Calculations on an O atom (bonded to 2 Ga and 1 Zn; 2.79 Å from the defect) at an O vacancy holding two H (charge 0; as two H on metals; the missing O was bonded to 3 Ga; nearest metals Ga at 1.6 Å, Ga at 2.2 Å, Ga at 3.1 Å, Zn at 3.2 Å and Ga at 3.3 Å) in amorphous Ga-Zn oxide (Ga:Zn = 2:1) with r²SCAN (remark: not checked against measurements; a learned potential made the glass; with the core hole its sign may differ) yield an O 1s XPS binding energy shift (initial-state approximation) referenced to the mean of all O sites in the defect-free film of 0.25 eV and an O 1s binding energy shift without final-state effects, relative to the same atom in the absence of the defect of 0.08 eV.